Computed values

We ran r2SCAN on Zr migration by the vacancy mechanism in Ta2C in P-3m1 (on Ta's site, paired with a vacancy of Ta) and found that its m_Zr, lowest-energy state is 0.2 μB, its defect-induced volume change upon relaxation, lowest-energy state is 1.0 Å3 and its d_min(Zr-C) in the lowest-energy configuration is 2.28 angstrom.